Simulation summary

Formula	Case	Theory	Remark	Energy relative to the starting structure at path length s = 0.29 Å [meV per 5-atom cell]	Energy relative to the starting structure at path length s = 0.59 Å [meV per 5-atom cell]	Energy relative to the starting structure at path length s = 0.88 Å [meV per 5-atom cell]	Energy relative to the starting structure at path length s = 1.19 Å [meV per 5-atom cell]	Energy relative to the starting structure at path length s = 1.49 Å [meV per 5-atom cell]	Energy relative to the starting structure at path length s = 1.8 Å [meV per 5-atom cell]
1L-In2Te3 (α-In2Se3 type)	homogeneous switching at fixed lattice constants, s = 0 with the fourfold metal on the lower side and the sixfold on the upper, s the path length over all atoms	r2SCAN+rVV10	not checked against measurements	3.6	11.3	22.3	33.9	42.3	47.7